Simulation summary

At the rev-vdW-DF2//r2SCAN+rVV10 level, the reaction O-H* + HfCl4 → O-HfCl3* + HCl at a full inhibitor layer of acetic acid (bound by AcOH + OH* → C2H3O2* + H2O; 0.7 per nm²) on methylated amorphous SiO2 (a model of SiOCH), with 2.8 Si-CH3 and 1.4 OH per nm² (1.45 nm² cell) (remark: not checked against measurements; one patch of a glass that a learned potential made; the slab may have a lower form) shows a transition-state energy relative to the separated reactants of 0.36 eV, a barrier height measured from the adsorbed state of 1.24 eV, a transition-state destabilization by the inhibitor (positive if raised), inhibited minus uninhibited surface at their respective best sites of 0.58 eV, a ΔE_rxn (separated reactants → adsorbed products) of 0.14 eV and a ΔEr for non-interacting reactants going to non-interacting products of 0.37 eV.